r2SCAN gives La2Ir4AsP3 (space group P-4m2) a ΔH_f of -1.04 eV atom⁻¹.
r2SCAN gives BaCuZn2 (space group R3m) an elastic stiffness C11 of 103 GPa, an elastic stiffness C12 of 38.3 GPa, an elastic stiffness C13 of 19.1 GPa, an elastic stiffness C33 of 77.7 GPa, an elastic stiffness C44 of 2.9 GPa and an elastic stiffness C14 of -0.5 GPa.
r2SCAN gives Sr2Pt3Sn4Ge (space group P-4m2) a Drude plasma energy ħΩ_p of 3.92 eV, a root-mean-square Fermi velocity of 6.01 ×10⁵ m/s, a ρλ of 20.4 ×10⁻¹⁶ Ω m², a ħω_p,min of 2.28 eV, a maximum plasma frequency of 4.53 eV and a resistivity–mean free path product along the best axis of 15.8 ×10⁻¹⁶ Ω m².
r2SCAN gives Rh2PtCu (space group I-4m2) a σ_abs/V for a small spherical nanoparticle in water at λ = 400–700 nm of 8.9 μm²/μm³ and a σ_abs/V for a small spherical nanoparticle in water at λ = 700–1350 nm of 1.9 μm²/μm³.
r2SCAN predicts that FeRu2Ir3 (space group P2_1/m) has a total magnetic moment per atom of 0.00 μB per atom.
r²SCAN+rVV10 predicts that ZrS3 (space group P21/m) has an elastic stiffness C11 of 111 GPa, an elastic stiffness C12 of 24.4 GPa, an elastic stiffness C13 of 11.9 GPa, an elastic stiffness C22 of 158 GPa, an elastic stiffness C23 of 18.9 GPa and an elastic stiffness C33 of 51.9 GPa.
r²SCAN + SOC predicts that MgScRhO4 (space group Imma) has a valence-band spin splitting of 0.00 meV, a valence-band linear Rashba/Dresselhaus spin-splitting coefficient of 0.00 eV Å, a magnitude of the conduction-band spin splitting of 0.00 meV and a linear spin-splitting coefficient of the conduction band of 0.00 eV Å.
r2SCAN predicts that Ba2Pd6GeBi (space group C2/m) has an average Bader volume of Ba of 27.3 Å³, an average Bader volume of Pd of 22.4 Å³, an average Bader volume of Ge of 17.1 Å³ and an average Bader volume of Bi of 29.4 Å³.
r²SCAN shifted to the HSE06 gap predicts that Cu3Nb2O8 (space group P-1) has a long-wavelength refractive index of 2.04, an electronic contribution to the dielectric constant of 4.18, a refractive index at 589 nm of 2.11, a long-wavelength Δn of 0.210, an optical anisotropy Δn (589 nm) of 0.234 and an Abbe number of 22.
HSE06 gives K2CeUTe4 (space group P2/m) a calculated band gap E_g of 1.09 eV.
r2SCAN predicts that ScMnRu (space group Imma) (remark: metallic, and in good metals electrons carry most of the heat) has a bulk/shear modulus ratio of 2.62, a longitudinal acoustic velocity of 5.38 km s⁻¹, a transverse elastic wave velocity v_t of 2.71 km s⁻¹, a Debye velocity of 3.04 km s⁻¹, a Debye temperature T_D of 357 K and a κ_L,min of 0.94 W/(m·K).
r2SCAN predicts that Zr4GaPN2 (space group P-6m2) has a wavelength of the dip in R(λ) of 530 nm and a reflectance at the dip minimum of 52 %.
r2SCAN gives Sc6Ge2AsTe3 (space group C2/m) a N(E_F) including spin-orbit coupling of 0.24 per eV per atom.
r²SCAN+U predicts that WO(PO4) (space group C2/c) has a conduction-band effective mass along c of 0.60 m₀, an electron effective mass m* parallel to the reciprocal axis a* of 1.2 m₀ and a m_e* along b of 14 m₀.
r2SCAN predicts that RbTlCdSe2 (space group C2/m) has an electronic band gap at the r2SCAN level without SOC of 1.58 eV.
r2SCAN gives Y3NiRh2In3 (space group P-62m) a Drude plasma energy ħΩ_p of 3.57 eV, a root-mean-square Fermi velocity of 4.25 ×10⁵ m/s, a ρλ of 18.3 ×10⁻¹⁶ Ω m², a ħω_p,min of 2.66 eV, a maximum plasma frequency of 4.90 eV and a resistivity–mean free path product along the best axis of 10.9 ×10⁻¹⁶ Ω m².
HSE06 predicts that SrCo3Pd4O12 (space group Im-3) has a calculated band gap E_g of 0.00 eV.
r²SCAN+rVV10 shifted to the HSE06 gap predicts that C14H14FNO2 (space group P-1) has a RI at 589 nm (25° from the c axis) of 1.63, a n(589 nm) at 44° from the a axis of 1.78 and a n (λ = 589 nm, E at 39° to b) of 1.81.
r²SCAN+rVV10 predicts that Cs2Cd2SeS2 (space group C2/m) has an energy above the convex hull of 59 meV/atom, an atomization energy per atom of 2.93 eV atom⁻¹ and a calculated density of 4.67 g/cm³.
r2SCAN gives Sc8C3OSe3 (space group R-3m) a σ_abs/V for a small spherical nanoparticle in water at λ = 400–700 nm of 13 μm²/μm³ and a σ_abs/V for a small spherical nanoparticle in water at λ = 700–1350 nm of 10 μm²/μm³.
HSE06 gives Rb3Ag2NiCl8 (space group P-3m1) a calculated band gap in one spin channel of 3.41 eV.
r2SCAN gives Mn3Co (space group Immm) a Co-site V_zz of 1.49 ×10²¹ V/m², a cobalt electric field gradient (EFG) asymmetry parameter of 0.88, a Co quadrupolar coupling magnitude of 15.1 MHz and a position of the highest-frequency peak in the cobalt NQR spectrum of 2.98 MHz.
r²SCAN+rVV10 gives Ag2ZnSnTeS3 (space group Cm) a m_e* of 0.14 m₀.
r2SCAN gives Zr3Ni4Ge4 (space group Immm) a colour parameter L* of 76, an a* of 0.00, a CIELAB b* (+ yellow, − blue) of 1 and a chroma in the CIE L*a*b* colour space of 1.